Calculated properties

rev-vdW-DF2//r²SCAN+rVV10 predicts that initially clean GaAs(110) after adsorption of 3.0 H atoms per nm² (1.35 nm² surface cell) (remark: r2SCAN+rVV10 missed its lab check on level shifts) has a shift of the vacuum level from the unmodified surface (against the potential deep in the slab) of -0.06 eV.
HSE06 gives V_O with added S near the a-HfO₂/a-InGaZnO₄ interface (a-HfO₂ side of interface 1, d = 0.0 Å) (remark: one site in one model; one charge is only metastable; the glass itself may hold the carrier; the passivant doesn't stay bonded at the defect; the defect moves or rebonds away from this site; includes a wider rearrangement of the stack; this method missed its lab check) a transition level above valence band of amorphous InGaZnO4 (+6/+5) of 3.05 eV.